{"compound": "amorphous In-Zn-O with In:Zn = 2:1", "system": "O atom (neighbours Zn at 2.06 Å (which has 4 O), In at 2.14 Å (6 O), In at 2.28 Å (6 O), In at 2.28 Å (6 O); 2.49 Å from the defect) at interstitial H (charge -1; as H on metal; nearest metals Zn at 1.7 Å, In at 1.9 Å, In at 2.7 Å, In at 3.1 Å and In at 3.2 Å)", "method": "r2SCAN ΔSCF", "remark": "not checked against measurements; a learned potential made the glass; usually not the lowest form at this charge; without the cell's charged background, about 0.2 eV higher per unit of positive charge", "O 1s core-level shift (CLS) from the mean O binding energy in the pristine film [eV]": -0.71}
{"compound": "Ge(100)-(2×1):H,OH with one of each on every dimer and all OH along the same edge of the row", "system": "O atom (in CHO; bonded to C, and to Ge of the surface) of reacted CO (turned into CHO2 (with OH from the slab, on Ge)), adsorption density 0.78 nm⁻²", "method": "r2SCAN ΔSCF on r2SCAN+rVV10 geometries", "remark": "not checked against measurements; other products may be lower", "O 1s core-electron binding energy shift (ΔCEBE) relative to O bound to C in an isolated CO molecule [eV]": -5.53, "initial-state component of the O 1s binding energy shift with respect to O bound to C in gaseous CO [eV]": -1.54, "electronic relaxation part of the oxygen 1s XPS shift, referenced to O attached to C in CO vapour [eV]": -3.99}